| Formula | Space group | Theory | Layer exfoliation energy [meV Å⁻²] |
|---|---|---|---|
| AgVI3 | C2/m | r2SCAN+U+rVV10 | 13.0 |